[PBEsol on r²SCAN geometries] TiN(111)/orthorhombic Hf₀.₅Zr₀.₅O₂/TiN(111) stack with 5.6 additional O atoms per nm², Cl on O's site (1.5 Å into the orthorhombic Hf0.5Zr0.5O2 from the electrode's outer plane that the polarization points towards; nearest its centre are Cl at 0.0 Å, Ti at 2.4 Å and Hf at 2.4 Å) in a stack (remark: atoms' shifts narrowly missed their lab check; one small model of the interface; the oxide has a head-to-head domain wall): initial-state Ti 2p binding energy shift due to the defect, for a single atom 2.4 Å from the defect centre = -0.40 eV, initial-state Hf 4f binding energy shift due to the defect, for a single atom 2.4 Å from the defect centre = 0.12 eV, initial-state Ti 2p binding energy shift due to the defect, for a single atom 2.5 Å from the defect centre = -0.28 eV, initial-state Hf 4f binding energy shift due to the defect, for a single atom 2.6 Å from the defect centre = -0.20 eV, initial-state Ti 2p binding energy shift due to the defect, for a single atom 2.6 Å from the defect centre = -0.19 eV, initial-state O 1s binding energy shift due to the defect, for a single atom 2.7 Å from the defect centre = 0.04 eV